We ran PET-MAD-S 1.6 (machine-learned potential) on Sn$_{2}$SrCs$_{2}$Se$_{4}$ (C2/m) and found that its enthalpy of formation is -1.3 eV atom⁻¹. We ran DFT-PBEsol on SnCdCu$_{2}$SeTe$_{3}$ (Cm) (uniaxial strain ∥ [010]: -3%) and found that its volume per atom is 28 Å³ per atom. We ran DFT-r2SCAN on Ta$_{3}$Ti$_{3}$Si$_{4}$ (Amm2) and found that its volume per atom is 15 Å³ per atom. We ran rVV10 on Sn2TiS2Se4 (P-3m1) (+3% biaxial strain in the (0001) plane) and found that its minimum optical phonon frequency ω$_{min}$ at the Γ point (imaginary modes negative) is -141.4 cm^-1. We ran DFT-PBEsol on CaCs$_{2}$I$_{4}$ (I4/mmm) (under biaxial strain of +1.6% in the (001) plane, other dimensions fixed) and found that its computed E$_{gap}$ is 3.6 eV. We ran WC on Al$_{5}$CuTi (P4/mmm) and found that its density of states N(E) averaged over approximately E$_{F}$ ± 0.2 eV is 0.598 states/eV per atom. We ran DFT-HSE06 on VWS₂Te₂ (P3m1) (using the NbWS₂Te₂ cell parameters) and found that its computed E$_{gap}$ is 0.0 eV. When Mg2PbI6 (C2/m) is calculated with r²SCAN+rVV10, the m$_{h}$* (harmonic average over directions) is 0.897 m_0.